Simulation summary

Al2IrLi in #225, r2SCAN lattice parameters and atomic positions
functional: r2SCAN
ballistic conductance per unit area across the (001) plane: 0.892 ×10¹⁵ S/m²
ballistic conductance per unit area across the (110) plane: 0.884 ×10¹⁵ S/m²
ballistic conductance per unit area across the (111) plane: 0.873 ×10¹⁵ S/m²

amorphous Hf2Si2O5N2, reaction Si-N + H2O → Si-OH + H-N of one molecule with one Si-N bond, at one 1.69 Å bond picked for a low transition state, with the attacked Si bonded to 3 O and 1 N, and the leaving N to 1 Si and 3 Hf at angles of 95°, 97° and 138° to the bond
functional: PBE0-D3(BJ) on r2SCAN+rVV10 geometries
remark: a learned potential made the glass; the attacked bond doesn't fully break
calculated supercell bandgap at the Γ point in the transition state: 4.95 eV
calculated product-state energy gap of the cell at the Gamma point: 5.00 eV

zirconium monosilicide in #63, Si-site vacancy (V_Si)
functional: RPBE + transition-state theory with r2SCAN vibrations
remark: the same calculation in r2SCAN missed its lab check on diffusion in compounds
lg D of the migrating defect in the [001] direction (c axis), D in cm² s⁻¹, 300 °C: -9.0

amorphous In-Ga oxide (In:Ga = 1:1), O atom (bonded to 2 In and 2 Ga at 1.86 to 2.31 Å), defect-free, quenched sample 2
functional: r2SCAN
remark: such values missed their lab check; a learned potential made the glass
C_Q(¹⁷O): 2.66 MHz
EFG asymmetry parameter η: 0.62

a free-standing (100) film of 6 cation layers cut from antipolar orthorhombic (Pbca) HfO2, indexed on a 10.0 × 5.2 × 5.0 Å cell, with 1 NH3 taken up on each face per 26 Å² cell
functional: r2SCAN+rVV10
remark: not checked against measurements
avg. cation Bader charge, cation layer no. 1 from surface, avg. of both faces: 2.58 e
avg. cation Bader charge, cation layer no. 2 from surface, avg. of both faces: 2.65 e
avg. cation Bader charge, cation layer no. 3 from surface, avg. of both faces: 2.66 e

amorphous Al2O3 with 7.2 OH per nm², reaction [C2H2N3]H* + MoCl5 → [C2H2N3]MoCl4* + HCl at a full inhibitor layer of 1,2,4-triazole (bound by triazole + OH* → C2H2N3* + H2O; 2.7 per nm²), less one molecule per cell,, 1.11 nm² cell
functional: r2SCAN+rVV10
remark: an unconfirmed saddle; one patch of a glass that a learned potential made; the slab has a lower form
net Bader charge of the reacting H atom at the TS: 0.46 e
net Bader charge of the reacting N atom at the TS: -0.88 e
net Bader charge of the reacting Mo atom at the TS: 2.10 e
net Bader charge of the reacting Cl atom at the TS: -0.46 e

SiH transfer from adsorbed cyclo[CH(SiH)CHCHCHCH] to the Si-terminated PtSi(011) surface (indexed with b < a < c) to leave adsorbed Cp
functional: harmonic transition-state theory on RPBE//rev-vdW-DF2
log10 of the forward rate coefficient in s⁻¹ at 200 °C: 6.3
log10 of the forward rate coefficient in s⁻¹ at 300 °C: 7.7
log10 of the forward rate coefficient in s⁻¹ at 400 °C: 8.6
log10 of the reverse reaction rate per site in s⁻¹ at unit coverages and 300 °C: 9.7

H-covered Si(001)-2×1 with unrebonded SB steps, reaction Ge2H6(g) + H* → GeH3* + GeH4(g) (exchange with a surface group; the molecule's Ge atom gives one of its own H atoms to the leaving group, and takes the surface's) at a surface Si atom at a step's edge, 4.73 nm² cell
functional: r2SCAN+rVV10
zero-point energy correction to the activation energy from the adsorbed state: -0.08 eV
ΔE_ZPE of the TS with respect to the separated reactants: -0.06 eV
ΔE_ZPE of adsorption, prior to reaction: 0.02 eV
zero-point vibrational energy (ZPVE) correction to the reaction energy between separated reactants and separated products: -0.01 eV

clean Au(111) single-crystal surface, ordered monolayer of the thiol C6HF5S (R-SH → RS* + ½ H2, R = pentafluorophenyl), 3.43 molecules/nm², 2 per cell
functional: BEEF-vdW on rev-vdW-DF2 geometries
remark: not checked against measurements; without the metal adatoms that real thiolates bind; without the herringbone reconstruction
grafting energy per molecule from the vapour onto the ungrafted surface (favourable when negative): -0.37 eV

the gas-phase reaction HfCp2Cl2 + HOSiH2OSiH2OH → Hf(OSiH2OSiH2OH)CpCl2 + CpH, second reactant: a molecular model of a pair of neighbouring silanols; surface modeled: silica
functional: ωB97X-D3(BJ)
Hf–C bond distance (reacting bond, first reactant): 2.48 angstrom
Mayer bond order of the first reactant's reacting hafnium–carbon bond: 1.80
first reactant's Hirshfeld charge on hafnium: 0.51 e
R_H–O (reacting bond in reactant 2): 0.97 angstrom
Mayer bond order (MBO) of the reactive H–O bond in the second reactant: 0.93

amorphous HfO2 and amorphous SiO2 between TiN(001) electrodes with 1.7 more O per nm², model's 35 O atoms bonded to two Si in the amorphous SiO2 in a stack
functional: PBEsol on r2SCAN geometries
remark: atoms' shifts narrowly missed their lab check; one small model of the interface; the shift's zero is unsure by a few tenths of an eV; includes this model's interface dipole
average initial-state O 1s core-level shift relative to the mean line in amorphous HfO2 3 to 5.5 Å from the metal: 0.32 eV
lowest O 1s binding energy shift without final-state screening, with zero at the mean line in amorphous HfO2 at a distance of 3 to 5.5 Å from the metal: -0.56 eV
maximum initial-state ΔEB(O 1s) relative to the mean EB at 3–5.5 Å from the metal in amorphous HfO2: 1.13 eV

gas-phase dissociation AlMe(NMe2) → Al(NMe2) + CH3
functional: PBE0-D3(BJ)//ωB97X-D3(BJ)
remark: not checked against measurements
bond dissociation energy (BDE) at 0 K: 1.75 eV

amorphous Si3N4 film surface with NH2 and NH site densities of 4.3 and 4.3 nm⁻², respectively, reaction Mo(CO)6 → Mo(CO)5* + CO at a full inhibitor layer of CF3COOH (bound by CF3COOH + NH2* → C2O2F3* + NH3; 3.4 per nm²), cell footprint 1.16 nm², gas pressure set to 10 Pa
functional: transition-state theory on ωB97M-V//r2SCAN+rVV10
remark: not checked against measurements; from a constrained structure, not a true saddle; its edge-sharing tetrahedra may be unusually reactive; one patch of a glass that a learned potential made; the slab has a lower form; with estimated vibrations
common logarithm of the net per-site reaction rate in s⁻¹ at 150 °C, competition from other reactions ignored: -13.8
common logarithm of the net per-site reaction rate in s⁻¹ at 250 °C, competition from other reactions ignored: -11.2
common logarithm of the net per-site reaction rate in s⁻¹ at 350 °C, competition from other reactions ignored: -9.4

clean (001) surface of C54-TiSi2, reaction C4H10O3P* → C4H9* + HO3P* at a full inhibitor layer of butylphosphonic acid (bound by BuPO3H2 → PC4H10O3* + H*; 3.8 per nm²), A = 1.57 nm² per cell
functional: rev-vdW-DF2//r2SCAN+rVV10
remark: r2SCAN+rVV10 missed its lab check on layers' densities and losses; the products may lie far above their lowest places; the slab has a lower form
reaction energy with products adsorbed: 1.97 eV

clean (0001) facet of Ru, reaction HfCpCl3 → C5H4Cl3Hf* + H* (by C-H scission; HfCpCl3 = trichloro(cyclopentadienyl)hafnium) at a full inhibitor layer of bis(dimethylamino)dimethylsilane (bound by SiMe2(NMe2)2 → SiC6H17N2* + ½ H2; 1.9 per nm²), A = 1.57 nm² per cell
functional: rev-vdW-DF2//r2SCAN+rVV10
remark: not checked against measurements; the inhibitors move aside, over an unknown barrier
transition-state energy relative to the separated reactants: 0.83 eV
barrier height measured from the adsorbed state: 1.35 eV
increase in TS energy caused by the inhibitor, relative to the uninhibited surface, each at its best site: 2.81 eV
ΔE_rxn (separated reactants → adsorbed products): -0.53 eV

α-cristobalite SiO2(101) with 4.9 single silanols per nm², band of the Si-O stretch of OH bonded to Ru and Si (mixed with the motion of the slab's own bonds; bend of CH bonded to two C and Ru; one mode per cell) at the reacting site after the step O-H* + Ru(EtCp)(dmpd) → O-Ru(EtCp)* + Hdmpd (dmpd = 2,4-dimethylpentadienyl), 1.6 nm² cell
functional: PBEsol
remark: not checked against measurements; the product may have lower forms
infrared intensity I⊥ (per cell, field perpendicular to the surface plane): 23 km/mol